DFT results

Compound	Case	Method	Remark	ΔE$_{sub}$ (As from AsH$_{3}$(g) − 3/2 H$_{2}$(g), Si to Si(s)) [eV]	seg. energy (ref. like site at depth 4.6 Å, negative favors this site) [eV]
substitutional As on the Si site 2.8 Å below the Si/Ti-terminated C54-TiSi$_{2}$(131) surface	unit cell with a < b < c	rev-vdW-DF2	this method missed its lab check on pure metals	-0.82	0.06